At the r²SCAN+SOC level, a thin (0001)-oriented layer of tantalum disilicide (film thickness ~11 Å) shows a WF of 4.21 eV.
According to optB88-vdW, a (110) slab of wolfram (4.5-Å-thick slab) has a WF of 4.78 eV. In the lab, it shows a work function of 5.25 eV ((110) face, clean surface before Cs exposure).